DFT results

| Formula | System | Functional | Remark | ε∞ (E ⊥ c) | Electronic contribution-only relative permittivity ε∞,33, 3 ∥ c |
|---|---|---|---|---|---|
| In and La co-doped wurtzite AlN (16.7% and 16.7% of cation sites, respectively) | 0 GPa, Al32In8La8N48 quasirandom supercell, single configuration | HSE06 | the same calculation in r2SCAN+rVV10 missed its lab check | 5.24 | 5.33 |
| hexagonal wurtzite Al0.67Sc0.33N with 8.33% anion-site As doping | 0 GPa, Al32Sc16N44As4 quasirandom supercell, single configuration | HSE06 | the same calculation in r2SCAN+rVV10 missed its lab check | 5.29 | 5.70 |